{"formula": "O8 W2 Zr1", "sg": "Pmn21", "xc": "r2SCAN meta-GGA", "lattice parameter along the a axis [Å]": 5.931, "unit-cell edge length b [Å]": 7.301, "unit cell dimension c [Å]": 9.200}
{"formula": "As1 Mg2 Sb3", "sg": "Cm", "xc": "SOGGA", "remark": "doubtful: it includes the strain energy of another functional's geometry", "ΔH_f [eV/atom]": -0.13}
{"formula": "Cr5 Rh1", "sg": "P4/mmm", "case": "(110) face, 8.0 Å thick layer", "xc": "r2SCAN meta-GGA", "remark": "doubtful: the cells may be in different spin or electronic states, so their differences needn't come from the stated change", "average DOS within approximately ±0.2 eV of the Fermi level [states/eV per atom]": 0.892, "spin polarization ratio near the Fermi energy [%]": 57.38, "largest local magnetic moment (spin contribution) [μB]": 3.775}
{"formula": "KNa2NiO2", "sg": "I4/mmm", "case": "neutral Ni vacancy, 30-atom cell", "xc": "r2SCAN meta-GGA", "average outward displacement of the defect's nearest neighbors [Å]": 0.044, "largest atomic shift in the host crystal [Å]": 0.878}
{"formula": "Ga1 N2 Sc1", "sg": "C2/m", "xc": "HSE06 hybrid DFT", "computed E_g (direct) [eV]": 2.561}
{"formula": "Ge1 Se3 Sn2", "sg": "P3m1", "case": "neutral selenium-on-tin antisite defect (SeSn) (site 2 of 2), 24-site supercell, all Δμ = 0 relative to the elemental phases", "xc": "HSE06 hybrid DFT", "remark": "doubtful: it includes the strain energy of another functional's geometry", "ΔE_f [eV]": 1.87}
{"formula": "C1 N3 Zr4", "sg": "P4/mmm", "case": "germanium-for-carbon substitution (GeC), substitution level 1/4", "xc": "SOGGA11", "average DOS within approximately ±0.4 eV of the Fermi level [states/eV per atom]": 0.309}
{"formula": "Br4 Cr1 Li1", "sg": "P2/m", "xc": "HSE06 hybrid DFT", "remark": "doubtful: it includes the strain energy of another functional's geometry", "ΔH_f [eV/atom]": -1.31}
{"formula": "Hf1 Mo1 Sb4", "sg": "Cm", "case": "(010) face, 3.6 Å thick layer", "xc": "PET-MAD-S 1.6 (machine-learned potential)", "γ_surf [J/m²]": 1.00}
{"formula": "Ge1 O2 Sn1", "sg": "P4/nmm", "case": "aluminum-for-tin substitution (AlSn), substitution level 1/8", "xc": "DFT-LDA", "remark": "doubtful: the moment doesn't fit the electron count, so bands are partly filled on this k-mesh", "total spin moment m_s of the cell [μB]": 0.804, "largest local magnetic moment (spin contribution) [μB]": 0.078}
{"formula": "Co1 Rh1", "sg": "P4mm", "xc": "HSE06 hybrid DFT", "magnetic moment per atom [μB/atom]": 1.51}
{"formula": "Be1 Hg1 Te5 Zn3", "sg": "Imm2", "xc": "DFT (PBEsol)", "ΔH_f [eV/atom]": -0.30}
{"formula": "S3 Te1 W2", "sg": "P2/m", "xc": "r2SCAN+D3(BJ)", "compression modulus [GPa]": 55}
{"formula": "KInO2", "sg": "P63/mmc", "case": "(11-20) surface, 6.6 Å film", "xc": "HSE06 hybrid DFT", "computed band-gap energy [eV]": 3.29}
{"formula": "rhombohedral LaFeO3", "sg": "R-3c", "case": "Ca substituting for La, 12.5% Ca", "xc": "DFT (PBEsol)", "average DOS within approximately ±0.4 eV of the Fermi level [states/eV per atom]": 0.502, "spin polarization ratio near the Fermi energy [%]": -63.63, "total spin moment m_s of the cell [μB]": 23.55, "largest local magnetic moment (spin contribution) [μB]": 2.515}
{"formula": "Mn4 Mo1 Ti1", "sg": "F-43m", "case": "silver-for-titanium substitution (AgTi), substitution level 1/4", "xc": "SCAN", "remark": "doubtful: it includes the strain energy of another functional's geometry", "ΔE_sub [eV]": 1.94}